cubic Co2ZnAl (No. 225) by r2SCAN meta-GGA → shear modulus 108 GPa, Young's modulus 264 GPa
tetragonal Ir2MnSn (No. 119) by r2SCAN meta-GGA → shear modulus 57 GPa, Young's modulus 155 GPa
triclinic K3Mg4Ga4(NO)F24·H2O (No. 1) by r2SCAN meta-GGA → shear modulus 34 GPa, Young's modulus 83 GPa
NbCrC (P4/nmm) by r2SCAN meta-GGA → shear modulus 154 GPa, Young's modulus 359 GPa
Ge5SiO12 (P-1) by r2SCAN meta-GGA → shear modulus 161 GPa, Young's modulus 401 GPa
pyrochroite manganese(II) hydroxide (No. 164) by r²SCAN+U → shear modulus 30 GPa, Young's modulus 75 GPa
Ti2Fe3Ga (P63/mmc) by r2SCAN meta-GGA → shear modulus 85 GPa, Young's modulus 212 GPa
Sr2NiPd6 (R-3m) by r2SCAN meta-GGA → shear modulus 26 GPa, Young's modulus 73 GPa
cubic FeNi3Al4 (No. 229) by r2SCAN meta-GGA → shear modulus 96 GPa, Young's modulus 241 GPa
rhombohedral CoAl3O6 (No. 155), non-spin-polarized by r2SCAN meta-GGA → shear modulus 166 GPa, Young's modulus 411 GPa
AlWO2Cl4 (C2/m) by r²SCAN+U+rVV10 → shear modulus 31 GPa, Young's modulus 74 GPa
Y2V2Ge2C (I4/mmm) by DFT (PBEsol) → shear modulus 81 GPa, Young's modulus 199 GPa
MgB3C2N (C2/c) by r2SCAN meta-GGA → shear modulus 101 GPa, Young's modulus 248 GPa
tetragonal MgRuO4 (No. 109) by r2SCAN meta-GGA → shear modulus 68 GPa, Young's modulus 181 GPa
trigonal K2TiF6 (potassium hexafluorotitanate) (No. 164) by r²SCAN+U → shear modulus 16.9 GPa, Young's modulus 43.5 GPa
rhombohedral FrBiPo2 (No. 166) by r²SCAN+rVV10 → shear modulus 13 GPa, Young's modulus 34 GPa
double perovskite Ca2MnWO6 by r²SCAN+U → shear modulus 70 GPa, Young's modulus 180 GPa
KNbTe2 (R-3m) by r2SCAN meta-GGA → shear modulus 19 GPa, Young's modulus 47 GPa
tetragonal TiNbMn4SnSb (No. 123) by r2SCAN meta-GGA → shear modulus 40 GPa, Young's modulus 106 GPa
Ba3Sn4Ge2 (P-3m1) by r2SCAN meta-GGA → shear modulus 24 GPa, Young's modulus 59 GPa
TaCoNiAl (F-43m) by r2SCAN meta-GGA → shear modulus 91.4 GPa, Young's modulus 238 GPa
Mg13Cd2Zn3Ni3O21 (Cm) by r²SCAN+U → shear modulus 104 GPa, Young's modulus 259 GPa
chalcopyrite BeSiP2 by r2SCAN meta-GGA → shear modulus 76 GPa, Young's modulus 183 GPa
rhombohedral GdCo (No. 166) by r2SCAN meta-GGA → shear modulus 22 GPa, Young's modulus 58 GPa
CsFeSe2 (C2/c) by r2SCAN meta-GGA → shear modulus 11 GPa, Young's modulus 29 GPa
rhombohedral Fe3GaRh2O9 (No. 167) by r²SCAN+U → shear modulus 83 GPa, Young's modulus 220 GPa
tetragonal Sr2CaY2Fe2Nb2As2N6S (No. 139) by r2SCAN meta-GGA → shear modulus 52 GPa, Young's modulus 131 GPa
Be3SiB2 (P31) by r2SCAN meta-GGA → shear modulus 190 GPa, Young's modulus 410 GPa
rhombohedral InCrO3 (No. 161) by r2SCAN meta-GGA → shear modulus 94 GPa, Young's modulus 242 GPa
L12 TaCo3 by r2SCAN meta-GGA → shear modulus 91 GPa, Young's modulus 243 GPa
rhombohedral NbCrC2 (No. 166) by DFT (PBEsol) → shear modulus 207 GPa, Young's modulus 502 GPa
CsCe(BO3)(CO3) (P-1) by r²SCAN+rVV10 → shear modulus 27 GPa, Young's modulus 71 GPa